Crystal, System, Functional, Remark, S–T gap E_singlet − E_triplet (without ZPVE) [eV]
gaseous MoCl3(NH2), name: amidotrichloromolybdenum, B2GP-PLYP-D3(BJ)//ωB97X-D3(BJ), "the singlet is spin-contaminated, so the true gap is probably about twice this", 0.29
gaseous ZrCpH, name: (cyclopentadienyl)hydridozirconium, PBE0-D3(BJ)//ωB97X-D3(BJ), "the singlet is spin-contaminated, so the true gap is probably about twice this", 0.15
gaseous WF2Cl2, name: dichlorodifluorotungsten, PBE0-D3(BJ)//ωB97X-D3(BJ), -, 0.23
gaseous ScCp, name: (cyclopentadienyl)scandium, B2GP-PLYP-D3(BJ)//ωB97X-D3(BJ), "the singlet is spin-contaminated, so the true gap is probably about twice this", 0.14
gaseous Hf(MeCp)⁻, "triplet, anion of: (methylcyclopentadienyl)hafnium", PBE0-D3(BJ)//ωB97X-D3(BJ), a ground state's spin is unsure; more diffuse functions might bind the anion more, 0.26
gaseous TiCl(NH3)⁺, "triplet, cation of: amminechlorotitanium", r²SCAN-D4//ωB97X-D3(BJ), "the singlet is spin-contaminated, so the true gap is probably about twice this", 0.45
gaseous RhO3⁻, "triplet, anion of: rhodium trioxide", ωB97M-V//ωB97X-D3(BJ), "the singlet is spin-contaminated, so the true gap is probably about twice this", 0.37
gaseous Mo(NtBu)Cl⁺, "triplet, cation of: (tert-butylimido)chloromolybdenum", ωB97M-V//ωB97X-D3(BJ), "the singlet is spin-contaminated, so the true gap is probably about twice this", 0.36
gaseous Zr(OMe)⁻, "triplet, anion of: methoxozirconium", r²SCAN-D4//ωB97X-D3(BJ), "the singlet is spin-contaminated, so the true gap is probably about twice this", 0.14
gaseous Nb(NH2)3, name: triamidoniobium, B2GP-PLYP-D3(BJ)//ωB97X-D3(BJ), "the singlet is spin-contaminated, so the true gap may differ much", 0.21
gaseous PtOCl2, name: dichlorooxoplatinum, B2GP-PLYP-D3(BJ)//ωB97X-D3(BJ), "the singlet is spin-contaminated, so the true gap may differ much; a ground state's spin is unsure", -0.18
gaseous NiF(dmamp), name: (1-dimethylamino-2-methyl-2-propoxo)fluoronickel, r²SCAN-D4//ωB97X-D3(BJ), "the singlet is spin-contaminated, so the true gap may differ much", 0.41
gaseous IrF6⁺, "triplet, cation of: iridium hexafluoride", ωB97M-V//ωB97X-D3(BJ), "the singlet is spin-contaminated, so the true gap is probably about twice this", 0.25
gaseous ReOF, name: fluorooxorhenium, B2GP-PLYP-D3(BJ)//ωB97X-D3(BJ), "the singlet is spin-contaminated, so the true gap is probably about twice this", 0.35
gaseous TiCl(OMe), name: chloro(methoxo)titanium, B2GP-PLYP-D3(BJ)//ωB97X-D3(BJ), "the singlet is spin-contaminated, so the true gap is probably about twice this", 0.42
gaseous Se(SH)⁺, "triplet, cation of: (sulfanyl)selenium", PBE0-D3(BJ)//ωB97X-D3(BJ), "the singlet is spin-contaminated, so the true gap may differ much; a ground state's spin is unsure", 0.03
gaseous RhOI, name: iodooxorhodium, ωB97M-V//ωB97X-D3(BJ), "the singlet is spin-contaminated, so the true gap is probably about twice this", 0.29
gaseous Sn(NMe2)⁻, "triplet, anion of: (dimethylamido)tin", ωB97M-V//ωB97X-D3(BJ), "the singlet is spin-contaminated, so the true gap is probably about twice this", 0.12
gaseous TaI4⁻, "triplet, anion of: tantalum tetraiodide", ωB97M-V//ωB97X-D3(BJ), "the singlet is spin-contaminated, so the true gap is probably about twice this", 0.29
gaseous V(OMe)2⁻, "triplet, anion of: dimethoxovanadium", B2GP-PLYP-D3(BJ)//ωB97X-D3(BJ), "the singlet is spin-contaminated, so the true gap is probably about twice this; spin-contaminated", 0.20
gaseous SH⁺, "triplet, cation of: sulfanyl radical", r²SCAN-D4//ωB97X-D3(BJ), "the singlet is spin-contaminated, so the true gap is probably about twice this", 0.41
gaseous TaBr, name: tantalum monobromide, r²SCAN-D4//ωB97X-D3(BJ), "the singlet is spin-contaminated, so the true gap is probably about twice this; a ground state's spin is unsure", -0.02
gaseous Ir(NH3)⁺, "triplet, cation of: ammineiridium", B2GP-PLYP-D3(BJ)//ωB97X-D3(BJ), "the singlet is spin-contaminated, so the true gap is probably about twice this", 0.25
gaseous W(CO)2, name: dicarbonyltungsten, ωB97M-V//ωB97X-D3(BJ), "the singlet is spin-contaminated, so the true gap is probably about twice this", 0.26
gaseous Ir(N2)⁺, "triplet, cation of: (dinitrogen)iridium", PBE0-D3(BJ)//ωB97X-D3(BJ), "the singlet is spin-contaminated, so the true gap is probably about twice this", 0.23
gaseous ReF4⁺, "triplet, cation of: rhenium tetrafluoride", r²SCAN-D4//ωB97X-D3(BJ), "the singlet is spin-contaminated, so the true gap is probably about twice this", 0.37
gaseous NbO(NH2), name: amidooxoniobium, B2GP-PLYP-D3(BJ)//ωB97X-D3(BJ), "the singlet is spin-contaminated, so the true gap is probably about twice this", 0.17
gaseous Co(allyl)(CO), name: (allyl)(carbonyl)cobalt, ωB97M-V//ωB97X-D3(BJ), "the singlet is spin-contaminated, so the true gap is probably about twice this", 0.40
gaseous CoH(CO)2, name: dicarbonylhydridocobalt, B2GP-PLYP-D3(BJ)//ωB97X-D3(BJ), "the singlet is spin-contaminated, so the true gap may differ much", 0.43
gaseous Fe(CO)3(PH3), name: tricarbonyl(phosphine)iron, r²SCAN-D4//ωB97X-D3(BJ), a ground state's spin is unsure, 0.29
gaseous CH2, name: methylene, ωB97M-V//ωB97X-D3(BJ), "the singlet is spin-contaminated, so the true gap may differ much", 0.35
gaseous TaI3, name: tantalum triiodide, PBE0-D3(BJ)//ωB97X-D3(BJ), "the singlet is spin-contaminated, so the true gap may differ much; a ground state's spin is unsure", 0.20